Calculated properties

[r2SCAN] monoclinic Ir3NiCo4 (#12): ⟨V_Bader⟩(Co) = 9.9 Å3, ⟨V_Bader⟩(Ni) = 10.6 Å3, ⟨V_Bader⟩(Ir) = 16.4 Å3
[r2SCAN] monoclinic Ag2La6O (#14): ⟨V_Bader⟩(La) = 31.0 Å3, ⟨V_Bader⟩(Ag) = 33.8 Å3, ⟨V_Bader⟩(O) = 13.3 Å3
[r2SCAN+rVV10] triclinic C15H10ClNO4S (#2): ⟨V_Bader⟩(C) = 10.3 Å3, ⟨V_Bader⟩(H) = 5.4 Å3, ⟨V_Bader⟩(O) = 17.4 Å3, ⟨V_Bader⟩(N) = 12.6 Å3, ⟨V_Bader⟩(S) = 5.5 Å3, ⟨V_Bader⟩(Cl) = 28.6 Å3
[r2SCAN] orthorhombic Au10Ag2Sr (#69): ⟨V_Bader⟩(Sr) = 18.2 Å3, ⟨V_Bader⟩(Ag) = 15.9 Å3, ⟨V_Bader⟩(Au) = 20.1 Å3
[r2SCAN] full-Heusler TiMn2Si: ⟨V_Bader⟩(Mn) = 12.1 Å3, ⟨V_Bader⟩(Ti) = 9.0 Å3, ⟨V_Bader⟩(Si) = 14.3 Å3
[r2SCAN] InGa2Sn3 (Pn-3m): ⟨V_Bader⟩(In) = 27.2 Å3, ⟨V_Bader⟩(Ga) = 20.8 Å3, ⟨V_Bader⟩(Sn) = 29.9 Å3
[r2SCAN] hexagonal AlLaSr (#194): ⟨V_Bader⟩(Sr) = 22.5 Å3, ⟨V_Bader⟩(La) = 30.6 Å3, ⟨V_Bader⟩(Al) = 45.2 Å3
[r2SCAN] monoclinic SmKP2S7 (#14): ⟨V_Bader⟩(K) = 22.8 Å3, ⟨V_Bader⟩(Sm) = 17.8 Å3, ⟨V_Bader⟩(P) = 10.0 Å3, ⟨V_Bader⟩(S) = 30.3 Å3
[r2SCAN] triclinic sodium orthostannate (Na4SnO4) (#2): ⟨V_Bader⟩(Na) = 9.1 Å3, ⟨V_Bader⟩(Sn) = 14.7 Å3, ⟨V_Bader⟩(O) = 20.4 Å3
[r2SCAN] FeMo6Se8 (P1): ⟨V_Bader⟩(Fe) = 12.9 Å3, ⟨V_Bader⟩(Mo) = 14.0 Å3, ⟨V_Bader⟩(Se) = 27.8 Å3
[r2SCAN] tetragonal AuPt3La2Ge4 (#115): ⟨V_Bader⟩(La) = 21.2 Å3, ⟨V_Bader⟩(Pt) = 23.2 Å3, ⟨V_Bader⟩(Au) = 22.0 Å3, ⟨V_Bader⟩(Ge) = 16.0 Å3
[r2SCAN] tetragonal AgScSb2 (#129): ⟨V_Bader⟩(Sc) = 12.8 Å3, ⟨V_Bader⟩(Ag) = 19.9 Å3, ⟨V_Bader⟩(Sb) = 29.3 Å3
[r2SCAN+rVV10] trigonal ScBaLiCl6 (#163): ⟨V_Bader⟩(Li) = 3.6 Å3, ⟨V_Bader⟩(Ba) = 27.9 Å3, ⟨V_Bader⟩(Sc) = 9.6 Å3, ⟨V_Bader⟩(Cl) = 33.3 Å3
[r2SCAN+U] orthorhombic NiGeO3 (#51): ⟨V_Bader⟩(Ni) = 9.5 Å3, ⟨V_Bader⟩(Ge) = 7.5 Å3, ⟨V_Bader⟩(O) = 12.8 Å3
[r2SCAN] rhombohedral WTa12 (#166): ⟨V_Bader⟩(Ta) = 18.2 Å3, ⟨V_Bader⟩(W) = 21.5 Å3
[r2SCAN] orthorhombic RhNi2Te4 (#74): ⟨V_Bader⟩(Ni) = 14.4 Å3, ⟨V_Bader⟩(Rh) = 17.2 Å3, ⟨V_Bader⟩(Te) = 27.5 Å3